First-principles data

formula	symmetry	system	theory	remark	result
monoclinic Co2Fe	C2/m, monoclinic	-	r²SCAN + spin-orbit coupling	-	μ_orb of Fe (spins ∥ b) 0.052 μB; orbital moment of Fe with magnetisation in the [1 0 0.07] direction 0.051 μB
orthorhombic Cr2FeNi	Cmm2, orthorhombic	-	r2SCAN meta-GGA	-	worst-axis ρ0λ 23.0 ×10⁻¹⁶ Ω m²; transport spin polarisation 27 %
TaN(10-10) (P-62m)/AlAs(110) interface	-	-	r²SCAN+rVV10	this method failed a lab check: work of separation	separation work 1.66 J/m²
monoclinic AlH2Na	Pm, monoclinic	-	r²SCAN shifted to the HSE06 gap	-	refractive index at 589 nm 3.56
rock-salt BaO	Fm-3m, cubic	F substitutional on O, defect formation energy minimized over growth conditions	r²SCAN with HSE06 band edges	further charges may be stable	energy of defect formation with the Fermi level at the gap centre -1.43 eV
monoclinic La2MnO6Rh	C2/m, monoclinic	-	r²SCAN + spin-orbit coupling	-	orbital moment of Mn with magnetisation in the [0.64 0 1] direction -0.009 μB; orbital moment of Rh with magnetisation in the [0.64 0 1] direction 0.014 μB; μ_orb of Mn (spins ∥ b) 0.002 μB
monoclinic Li3NaS6U2	C2/m, monoclinic	-	r2SCAN meta-GGA	-	average atomic basin volume of sodium from Bader analysis 8.7 Å3; average atomic basin volume of lithium from Bader analysis 4.0 Å3; average atomic basin volume of uranium from Bader analysis 19.5 Å3; average atomic basin volume of sulfur from Bader analysis 31.7 Å3
rhombohedral Bi3LuO6	R-3, rhombohedral	F substitutional on O, 18f (0.02, 0.17, 0.87)	r²SCAN with HSE06 band edges	-	(0/+1) defect level below the bottom of the conduction band 0.81 eV